DFT results

We ran r2SCAN+SOC on LiCd2IO6 (R-3) and found that its valence-band spin-splitting energy is 0.00 meV, its VB spin-splitting coefficient α is 0.00 eV Å, its spin splitting Δ_CB is 0.00 meV and its conduction-band spin-splitting coefficient α is 0.00 eV Å.
When Ti2Zn5Si (titanium zinc silicide) (Pbam) is calculated with r2SCAN, the minimum Ti–Si interatomic distance is 2.58 Å and the distance between nearest zinc atoms is 2.64 Å.
When BaLaIr intermetallic (P-3m1) is calculated with r2SCAN+rVV10, the mean Bader atomic volume of barium is 50.0 Å³, the mean Bader atomic volume of lanthanum is 25.1 Å³ and the mean Bader atomic volume of iridium is 40.4 Å³.
We ran r2SCAN on Ti3GaC (Cmmm) and found that its mean Bader atomic volume of titanium is 11.4 Å³, its mean Bader atomic volume of gallium is 24.4 Å³ and its mean Bader atomic volume of carbon is 13.3 Å³.